Calculated properties

Q: What does r²SCAN give for a (10-11) slab of Ni2Pd (P-3m1) (8.8 Å thick film)?
A: The surface energy is 1.92 J/m2.

Q: What does WC give for YTaN2O (Pmc21)?
A: The hole mass (harmonic mean over directions) is 0.899 m_e.

Q: What does HSE06 give for CsPbInCl6 (P312)?
A: The computed widest gap near the Fermi level is 4.508 eV and the computed gap between filled and empty levels is 4.508 eV.

Task: estimate the r²SCAN+rVV10 result for a 2D sheet of Ge2O3 (R-3) (1-layer).
Answer: mean electron mass 0.61 m_e

Q: What does AM05 give for Pd3Pt12Ru (P4/mmm)?
A: The density of states within about 0.4 eV of the Fermi level is 1.491 states/eV per atom.

Q: What does r²SCAN give for the (100) surface of BaSrMgAs2 (Cmc21) (6.8 Å film)?
A: The surface energy is 0.93 J/m2.

Q: What does r²SCAN give for tetrapotassium divanadate (C2/m)?
A: The computed widest gap near the Fermi level is 3.866 eV and the computed gap between filled and empty levels is 3.866 eV.

Q: What does PBEsol give for chromium substituting for germanium in stannite CZGeS (I-42m) (1 out of 5)?
A: The net spin moment of the cell is 2 μB and the largest spin moment on one atom is 1.941 μB.

Task: estimate the r²SCAN-L result for Au3O4 (P21/c).
Answer: computed band gap 0.00 eV

Task: estimate the PBEsol result for a (100) slab of Co4MnNi4 (I4/mmm) (11.1 Å thick film).
Answer: surface energy 2.76 J/m2

Q: What does LDA give for a neutral missing silicon atom (site 3 of 5) in CSi4 (Imm2) (C-rich environment, 30 atoms per supercell) (remark: doubtful: it includes the strain energy of another functional's geometry)?
A: The defect formation energy is 1.62 eV.

Task: estimate the rVV10 result for a 2D sheet of Br6MgSc2 (C2/m) (1-layer).
Answer: work function 3.85 eV